Simulation summary

compound  symmetry  case  method  remark  surface energy [J/m²]
Ba5YO6  C2/m  (131) surface  r²SCAN  -  0.38
AlGe3O8  Cmmm, #65  (100)-oriented surface  r2SCAN+rVV10  -  1.17
Au2Hg  Immm, #71  (112)-oriented surface  r2SCAN+rVV10  -  0.89
Mn2Os3C  P-6m2, #187  (10-12)-oriented surface  r²SCAN  -  3.07
HfGe4S6  P-1  (100) surface  r2SCAN+rVV10  -  0.19
half-Heusler HfCoBi  F-43m, #216  (100)-oriented surface, ISPIN = 1  r2SCAN+rVV10  -  2.04
KBaBiUO7  Ama2, #40  (110)-oriented surface  r²SCAN  -  0.59
GaGeP  P3m1, #156  (01-12)-oriented surface  r²SCAN  may be polar  1.08
Hg3UO6  R-3  (12-32) surface  r²SCAN  -  0.35
Mg4Zr13O30  P-1, #2  (2-21)-oriented surface  r²SCAN  -  1.15
RbK2AgAl4O8  P2_12_12_1, #19  (021)-oriented surface  r2SCAN+rVV10  perhaps lowered by a distortion  1.42
(SF3)(BF4)  P23, #195  (211)-oriented surface  r2SCAN+rVV10  -  0.09
Tl2In4Ga4Te19  P-4, #81  (110)-oriented surface  r²SCAN  -  0.18
Be2Mn2Al3Rh5Se16  P2/m, #10  (001)-oriented surface  r²SCAN  -  0.61
Nd(OH)2F  P2_1/m, #11  (20-1)-oriented surface  r2SCAN+rVV10  -  0.68
Li17Mg5Pd7Ge7Te4  R3m, #160  (0001)-oriented surface  r2SCAN+rVV10  -  0.40
Cu7Be6  P4/m, #83  (130)-oriented surface  r²SCAN  -  1.98
Nb4As3Se  P-6m2  (40-41) surface  r²SCAN  -  1.78
NiCuBe2  Fm-3m, #225  (331)-oriented surface, ISPIN = 1  r²SCAN  -  2.32
OsIr2Al2Ge5  I4/mmm  (112) surface  r²SCAN  -  1.40
CsPrS2  R-3m  (10-17) surface  r2SCAN+rVV10  -  0.51
K3TeSeSCl  Pm  (010) surface  r2SCAN+rVV10  -  0.32
Ca2Y6SbSe7  P6_3/mmc, #194  (10-11)-oriented surface  r²SCAN  -  0.95
K4Zn7Sn6Sb10  R3m, #160  (11-20)-oriented surface  r²SCAN  -  0.45